Calculated properties

When Al₅Mn₂Sc (I4/mmm, tetragonal) ((001) in-plane biaxial strain of +0.8%) is calculated with r2SCAN meta-GGA, the density of states within about 0.4 eV of the Fermi energy is 0.390 states/eV per atom, the largest local magnetic moment (spin contribution) is 3.181 μ_B, the strain energy is 1.086 meV/atom and the average in-plane normal stress (+ tensile, − compressive) is 1.387 GPa. When GaIn₅N₃As₃ (P3m1, trigonal) (P = 5 GPa) is calculated with rev-vdW-DF2, the density of states within about 0.4 eV of the Fermi energy is 0.293 states/eV per atom.